DFT results

InAlGa2P3As (space group Pm); PBEsol+D3; mixing enthalpy with respect to Amm2 InGa₃P₃As and Amm2 InAl₃P₃As: -0.849 meV/atom